DFT results

rev-vdW-DF2 predicts that the reaction Mo(CH2CHCH2)Cp(CO)2* → Mo(cyclo[CCHCHCHCH])(CH2CHCH2)(CO)2* + H* on Mo(110) precovered with 2.9 CH2CHCH2 per nm² (slab area 1.75 × 10⁻¹⁴ cm² per cell) (remark: the layer rearranges into a higher form than its reference, and a lower one may exist; the search may have missed a lower arrangement of the layer) has a breaking C-H bond distance at the TS of 1.51 angstrom, a magnitude of the TS imaginary frequency with the slab atoms held fixed of 986 cm-1, a net Bader charge of the adsorbate at the transition state of -2.93 e and a ZPE correction to Ea,fwd of -0.16 eV. rev-vdW-DF2 gives the surface reaction cyclo[CH(O)CH2CH2CHCHCH2CH2CH](ads) → cyclo[CCH2CH2CH(O)CHCH2CH2CH](ads) + H(ads) on Ru(0001) a breaking C-H bond distance at the TS of 1.53 angstrom, a magnitude of the TS imaginary frequency with the slab atoms held fixed of 775 cm-1, a net Bader charge of the adsorbate at the transition state of -1.02 e and a ZPE correction to Ea,fwd of -0.12 eV.